Formula & Space group & Case & Theory & Remark & Formation energy E$_{f}$ [eV] \\
\hline
IrPtAl$_{2}$ & P4/mmm & Al$_{Pt}$[0], 32-atom host supercell, chemical potentials taken from the elemental phases & PET-OMat-S (machine-learned potential) & - & 1.67 \\
ordered Hf$_{0.25}$Zr$_{0.75}$S$_{0.5}$Se$_{1.5}$ & Pm & V$_{Se}$[0] (site 2 of 6), 24-atom host supercell, chemical potentials taken from the elemental phases & GGA-PBEsol & doubtful: it includes the strain energy of another functional's geometry & 3.41 \\
PtPdGe$_{2}$ & Pmn2$_{1}$ & V$_{Pd}$[0], 32-atom host supercell, chemical potentials taken from the elemental phases & GGA-PBE & - & 1.26 \\
ZnGeN$_{2}$ & R3m & O$_{i}$[0], (0001) biaxial strain ε = -0.8% (indexed on the ordered crystal's axes), 28 atoms per cell, elemental reference states & r2SCAN+rVV10 & doubtful: it includes the strain energy of another functional's geometry & 1.08 \\
TiMoSeTe$_{3}$ & P3m1 & V$_{Se}$[0], 24-atom host supercell, chemical potentials taken from the elemental phases & SCAN & doubtful: it includes the strain energy of another functional's geometry & 1.80 \\
1T-PtSe$_{2}$ & P$\bar{3}$m1 & Se$_{i}$[0], supercell size: 27 atoms, chemical potential limit: Pt-rich & SevenNet-0 (machine-learned potential) & doubtful: it includes the strain energy of another functional's geometry & 3.02 \\
ordered PtSSe$_{0.5}$Te$_{0.5}$ & Pm & Te$_{i}$[0], 24-atom host supercell, chemical potentials taken from the elemental phases & r2SCAN meta-GGA & doubtful: it includes the strain energy of another functional's geometry & 3.11 \\
CuP$_{2}$ & P2$_{1}$/c & V$_{Cu}$[0], supercell size: 24 atoms, chemical potential limit: P-rich & PET-OMat-S (machine-learned potential) & - & 0.12 \\